First-principles data

| crystal | symmetry | system | functional | computed band gap [eV] |
|---|---|---|---|---|
| Sb4Se3SI4 | Pm | +2% uniaxial strain along [100] | PBE+D3(BJ) | 1.3 |